Simulation summary

Co1 Nb1 Ni1 Pt1 (Pmmm, orthorhombic) by r²SCAN (remark: The state that began with all its spins parallel has lost its moments, and lies 31 meV per spin above this order in r2SCAN, which is far less than parallel spins do in the model. So its spins don't follow the model, and none of these values can be relied on) → mean spins by Hirshfeld partitioning (Co) 1.15 μB